Simulation summary

At the r2SCAN level, VWRuPt in Pmmm shows a cell volume per atom of 14 A^3/atom.

At the r2SCAN level, orthorhombic EuCo2Ga3 in Cmcm shows an unscreened Drude plasma energy of 1.77 eV, a lowest of the three principal unscreened plasma energies of 1.59 eV, a lowest bulk plasmon energy of 14.64 eV, a solar-weighted absorptance of an optically thick sample of 47 %, a T_lum (film thickness 10 nm) of 25 % and a hyperbolic bandwidth of 0.00 eV.

At the r2SCAN level, rhombohedral BaPdAgAu in R3m shows a CIE L* of 72, a CIELAB red-green coordinate a* of 3, a colour coordinate b* of 1 and a chroma (C*_ab) of 3.

At the r²SCAN+rVV10 level, orthorhombic C8H2Cl2N2O2 in Pnma shows a splitting of the top two valence bands of 0.00 eV.

According to r2SCAN, tetragonal La2Pd4Zn3Ge in P-4m2 has an imaginary part of the interband dielectric function at 3 eV of 9.4 and an imaginary part of the interband dielectric function at 5 eV of 5.8.

At the HSE06 level, KCe2Cl4F3 in Cmmm shows a calculated band gap E_g of 4.7 eV.

At the r²SCAN+rVV10 level, monoclinic La6Sb3TeSe2 in C2/m shows a cell volume per atom of 32 A^3/atom.

According to r2SCAN, hexagonal BaPd6Sb4 in P-6m2 has a cell volume per atom of 20 A^3/atom.

According to r2SCAN, tetragonal Ti2TaNb in P4/mmm has an occupation n_3d per Ti atom of 2.9, a band center ε_3d − E_F of occupied Ti states of -1.28 eV, an occupation n_5d per Ta atom of 4.1, a band center ε_5d − E_F of occupied Ta states of -1.61 eV, an occupation n_4d per Nb atom of 4.5 and a band center ε_4d − E_F of occupied Nb states of -1.57 eV.

According to r2SCAN, La2TiNbN5 in Cmc21 has a cell volume per atom of 14 A^3/atom.

At the r²SCAN+rVV10 level, monoclinic Y4CBrCl4 in C2/m shows a d_NN(Y–C) of 2.39 Å, a d_NN(Y–Cl) of 2.71 Å and a d_NN(Y–Br) of 2.99 Å.

At the r2SCAN level, cubic CeP in Pm-3m shows an occupation n_5d per Ce atom of 2.0, an occupation n_4f per Ce atom of 1.1, a band center ε_4f − E_F of occupied Ce states of -0.45 eV, an occupation n_3p per P atom of 3.7 and a band center ε_3p − E_F of occupied P states of -2.27 eV.

At the r2SCAN level, anhydrous carnotite (KUVO6) shows a formation enthalpy of -2.9 eV per atom.

According to r²SCAN+U, TlPbNpBr6 in P-31c has an onset of opposite-spin states below the top of the valence band of 0.75 eV and an onset of opposite-spin states above the bottom of the conduction band of 0.53 eV.

At the r2SCAN level, orthorhombic TiCuZnGa in Pmmm shows an occupation n_3d per Ti atom of 3.1, a band center ε_3d − E_F of occupied Ti states of -1.50 eV, an occupation n_3d per Cu atom of 9.7, a band center ε_3d − E_F of occupied Cu states of -3.13 eV, an occupation n_3d per Zn atom of 9.9 and a band center ε_3d − E_F of occupied Zn states of -7.35 eV.

According to r2SCAN, B2 TmMg in Pm-3m has a mean net atomic charge of Tm from Bader analysis of 0.69 e and a mean net atomic charge of Mg from Bader analysis of -0.69 e.